Computed values

| Compound | Case | Functional | Remark | Energetically favored charge state with the Fermi level at the top of the valence band of amorphous InGaZnO4 [e] | Stable charge state with the Fermi level at the conduction band minimum of a-InGaZnO4 [e] |
|---|---|---|---|---|---|
| an O vacancy with added S near the interface of amorphous Al2O3 on amorphous InGaZnO4 | 0.4 Å into the amorphous Al2O3 from interface 2 | TASK | one site in one model; shallow levels aren't counted; includes a wider rearrangement of the stack; its depth differs with its charge | 4 | 0.00 |
| model 2 of an O vacancy with added 2 H near the a-SiO2/a-InGaZnO4 interface | distance from interface 2 into the amorphous InGaZnO4: 1.3 Å | TASK | one site in one model; shallow levels aren't counted; the passivant doesn't stay bonded at the defect | 4 | 0.00 |